{"formula": "Hf2Ge", "sg": "I4/mcm, no. 140", "case": "point defect Ti_Hf, site fraction 1/16", "xc": "SevenNet-l3i5 (machine-learned potential)", "ΔE_sub [eV]": 0.3}
{"formula": "NiSb2", "sg": "Pa-3, no. 205", "case": "point defect v_Sb×, simulation box of 24 atoms", "xc": "N12", "near-Fermi-level density of states (DOS, window half-width ≈ 0.4 eV) [states/eV per atom]": 0.492}
{"formula": "V2Pt(110) slab", "sg": "I4/mmm, no. 139", "case": "film 9.3 angstroms in thickness", "xc": "DFT-HSE06", "near-Fermi-level density of states (DOS, window half-width ≈ 0.2 eV) [states/eV per atom]": 0.795}
{"formula": "ordered CaHf1.5Zr0.5Ir2", "sg": "C222, no. 21", "xc": "DFT-r2SCAN", "average nearest-neighbor distance around Zr (CN = 4) [angstrom]": 2.684}
{"formula": "CeRuSn(010) slab", "sg": "C2/m, no. 12", "case": "film 9.5 angstroms in thickness", "xc": "N12", "remark": "doubtful: it includes the strain energy of another functional's geometry", "surface energy [J/m2]": 1.3}
{"formula": "MgAuIn", "sg": "F-43m, no. 216", "xc": "MACE-MPA-0 (machine-learned potential)", "incompressibility [GPa]": 52}
{"formula": "orthorhombic SiSe2", "case": "point defect Sb_Si, site fraction 1/16", "xc": "rVV10", "net spin magnetic moment per cell [Bohr magnetons]": 1, "highest spin moment of any atom [Bohr magnetons]": 0.177}
{"formula": "RbBa2TaO5(100) slab", "sg": "Immm, no. 71", "case": "film 6.1 angstroms in thickness", "xc": "HSE03", "calculated direct gap E_g,dir [eV]": 2.882}
{"formula": "Ca4Ir", "sg": "I41/amd, no. 141", "xc": "DFT-HSE06", "remark": "doubtful: it includes the strain energy of another functional's geometry", "heat of formation [eV atom⁻¹]": -0.2}
{"formula": "Pt6Ni5Si(010) slab", "sg": "Cmmm, no. 65", "case": "film 11.5 angstroms in thickness", "xc": "DFT (LDA)", "near-Fermi-level density of states (DOS, window half-width ≈ 0.2 eV) [states/eV per atom]": 1.502, "spin polarisation near the Fermi level [%]": -45.08, "highest spin moment of any atom [Bohr magnetons]": 0.691}
{"formula": "MgPb6S7", "sg": "C2/m, no. 12", "xc": "DFT (LDA)", "harmonic mean of the directional hole effective masses [m₀]": 0.255}
{"formula": "ScAu5", "case": "film with its surfaces parallel to the (010) planes, ≈8-Å-thick layer", "xc": "DFT-PBEsol", "near-Fermi-level density of states (DOS, window half-width ≈ 0.2 eV) [states/eV per atom]": 0.481}
{"formula": "ordered MoSSe0.5Te0.5", "sg": "Pm, no. 6", "xc": "r2SCAN+D3(BJ)", "heat of formation [eV atom⁻¹]": -0.8}
{"formula": "ordered Hf0.5Ti0.5N", "sg": "R3m, no. 160", "case": "point defect v_N× (next to 3 Hf and 1 Ti), supercell size: 28 atoms, reference: pure elements", "xc": "DFT-HSE06", "remark": "doubtful: it includes the strain energy of another functional's geometry", "formation enthalpy [eV]": 3.4}
{"formula": "Pd6CuAs", "sg": "I4/mmm", "case": "(100) surface, 4.0 Å film", "xc": "DFT-r2SCAN", "work function [eV]": 4.9}
{"formula": "karrooite (MgTi2O5)", "sg": "Cmcm, no. 63", "case": "point defect Se_O (next to 1 Mg and 3 Ti), site fraction 1/30", "measured": "undoped MgTi2O5 (Cmcm): band gap 3.6 eV (298 K)", "xc": "DFT-HSE06", "calculated widest DOS gap near the Fermi level E_F [eV]": 3.093, "calculated energy gap between occupied and unoccupied states [eV]": 3.093}
{"formula": "TaPt2Se4STe", "sg": "Cm", "xc": "HSE06+D3(BJ)", "remark": "doubtful: it includes the strain energy of another functional's geometry", "heat of formation [eV atom⁻¹]": -0.5}
{"formula": "Ti3AsSe3", "sg": "P63/m", "case": "(0001) surface, 8.8 Å film", "xc": "DFT-PBEsol", "surface energy [J/m2]": 1.1}
{"formula": "AgCu5(010) slab", "sg": "Cmmm, no. 65", "case": "film 10.9 angstroms in thickness", "xc": "DFT-PBEsol", "work function [eV]": 4.7}
{"formula": "CaYB2O6", "sg": "R-3, no. 148", "case": "point defect C_B, site fraction 1/8", "xc": "DFT-PBEsol", "ΔE_sub [eV]": 0.5}
{"formula": "Mg8Au3Bi2", "sg": "Cmmm", "case": "(010) surface, 21.9 Å film", "xc": "DFT-r2SCAN", "mean nearest-neighbour distance [angstrom]": 2.786, "slab thickness between the outermost nuclei [angstrom]": 21.50, "minimum distance between any two atoms [angstrom]": 2.666}
{"formula": "Hf3Ni4Si4", "sg": "Immm, no. 71", "case": "point defect v_Ni×, simulation box of 33 atoms", "xc": "DFT-PBEsol", "near-Fermi-level density of states (DOS, window half-width ≈ 0.4 eV) [states/eV per atom]": 0.402}
{"formula": "Hf4GaSnN2", "sg": "P-6m2", "case": "(11-20) surface, 8.0 Å film", "xc": "r2SCAN+SOC", "calculated band-gap energy [eV]": 0.0}
{"formula": "Cu6BiO8", "sg": "Fm-3m, no. 225", "case": "point defect Bi_i×, supercell size: 30 atoms, reference: pure elements", "xc": "OFR2", "remark": "doubtful: it includes the strain energy of another functional's geometry", "formation enthalpy [eV]": 1.1}
{"formula": "Zn7Ga3", "sg": "P-1, no. 2", "xc": "DFT-r2SCAN", "near-Fermi-level density of states (DOS, window half-width ≈ 0.4 eV) [states/eV per atom]": 0.239}
{"formula": "YFe4As2", "sg": "P42/mnm", "case": "P substituting for As, 1 in 8", "xc": "DFT-r2SCAN", "ΔE_sub [eV]": -0.7}
{"formula": "FeIr2Al4", "sg": "P4/mmm, no. 123", "xc": "DFT-PBEsol", "near-Fermi-level density of states (DOS, window half-width ≈ 0.4 eV) [states/eV per atom]": 0.362}
{"formula": "BaPdAg2Ga4", "sg": "R-3m, no. 166", "case": "point defect Cu_Pd, site fraction 1/4", "xc": "optB88-vdW", "near-Fermi-level density of states (DOS, window half-width ≈ 0.4 eV) [states/eV per atom]": 0.403}
{"formula": "ZrW2O8", "case": "sheet", "xc": "DFT-PBEsol", "EA [eV]": 5.3}
{"formula": "RhPCl2", "sg": "P3m1, no. 156", "case": "two-dimensional (2D) nanosheet, 3-layer-thick film", "xc": "vdW-DF2", "cleavage energy E_cl [J/m2]": 0.3}
{"formula": "Pt2PdTe6", "case": "film with its surfaces parallel to the (11-20) planes, approximately 10 Å in thickness, {10-10}-oriented in the parent hexagonal frame, selenium in place of the outermost tellurium", "xc": "DFT-HSE06", "calculated band-gap energy [eV]": 0.0}
{"formula": "ZrPdAs", "sg": "P63/mmc, no. 194", "case": "point defect Ti_Zr (site 1 of 2), site fraction 1/16", "xc": "DFT-HSE06", "remark": "doubtful", "net spin magnetic moment per cell [Bohr magnetons]": 2}